With HSE06 hybrid DFT, we obtain for K on the Cs site (K$_{\mathrm{Cs}}$) (site 2 of 2) in Cs$_3$As$_2$Cl$_9$ (No. 164) (16.7% K) a unit-cell parameter a of 7.563 Å, a c of 9.051 Å, an average distance from the dopant site to its 12 nearest neighbors of 3.722 Å and a change in average atomic volume of -1.302 %.

With r2SCAN meta-GGA, we obtain for Cu$_8$In$_3$Sn (No. 8) a unit-cell parameter a of 8.687 Å, a lattice parameter b of 5.015 Å and a c of 8.626 Å.